Calculated properties

formula	space group	system	theory	resistivity ρ at 300 K [uOhm cm]
V2Cu2C	No. 166	on the lattice of V2Pd2C	DFT-r2SCAN	67.0
NbCu	No. 59	-	DFT-PBEsol	32.3
TaNi2Al3	P4/mmm	-	DFT-PBEsol	14.1
BaInGa2Ge	No. 44	-	DFT-r2SCAN	27.5
VTa3CN3	P3m1	on the lattice of VW3CN3	DFT-PBEsol	22.5
Pd3AgCu2	No. 164	-	DFT-PBEsol	3.0
ordered Sr0.5Ca0.5Cd	No. 225	-	DFT-PBEsol	18.2
ZrNb3C4	No. 221	-	DFT-PBEsol	20.3